the aqueous cleavage of the Si-O bond of Si(OH)-O at a corner of the prism Si6O9, on the edge between its two triangles, whose other corners bear H (a cluster model of SiO2) by OH⁻ (3 additional explicit water molecules, 1 M etchant, associative mechanism) was studied in LC-ωPBE-D3(BJ)/SMD//B3LYP-D4 (remark: this method missed its lab check), where its Gibbs energy barrier at 25 °C (largest rise from the reactants or any minimum reached first) equals 69.2 kJ/mol and its log10 of the Eyring rate per bond in s⁻¹ (25 °C, 1 mol/L of etchant) equals 0.7. Within r²SCAN-D4//ωB97X-D3(BJ), the polar dissociation of an isolated ZrO(OH) molecule to ZrO⁺ and OH⁻ by electron impact (remark: not checked against measurements) is found to have a thermochemical threshold energy at 0 K of 10.32 eV. Within harmonic transition-state theory on RPBE//rev-vdW-DF2, the splitting of adsorbed CO into C and O adatoms on N/Ti-terminated TiN(100) is found to have a log10 of the forward rate constant in s⁻¹ (200 °C) of -7.8, a log10 of the forward rate constant in s⁻¹ (300 °C) of -4.5, a log10 of the forward rate constant in s⁻¹ (400 °C) of -2.1, a log10 of the backward rate constant in s⁻¹ (300 °C, per site at unit coverages) of 2.9 and a log10 of the reaction probability per collision from the gas (300 °C) of -16.0. the aqueous reaction of water with the SiGe model cluster Si(GeH₃)₂(OH)-GeH₃ that breaks the Si–Ge bond (extra explicit H2O: 3, medium: pure water, mechanism: associative) was studied in r²SCAN-D4/SMD//B3LYP-D4 (remark: this method missed its lab check; the change with temperature is unreliable; a lower path may exist; ωB97M-V's barriers for Ge and SiGe are far above those from measured etch rates), where its log10 of the Eyring rate per bond in s⁻¹ (80 °C, in pure water) equals -0.4 and its log10 of the Eyring rate per bond in s⁻¹ (160 °C, in pure water) equals 0.5.